Calculated properties

Q: What does DD-r2SCANH with spin-orbit coupling give for rhombohedral potassium iodate in R3m?
A: The calculated E$_{gap}$ is 4.62 eV.
Experiment gives KIO3 (P1) an optical gap of 4.02 eV (single crystal, 298 K, optical absorption edge).

Q: What does DFT-PBE give for BaTm2O4 in Fd-3m (remark: 4f levels left out)?
A: The calculated E$_{gap}$ is 3.16 eV.

Task: estimate the DFT-HSE06 result for silver hexachloroplatinate in R$\bar{3}$.
Answer: calculated E$_{gap}$ 2.72 eV

Q: What does rev-vdW-DF2 give for silicon diiodide in P$\bar{1}$?
A: The calculated E$_{gap}$ is 0.69 eV.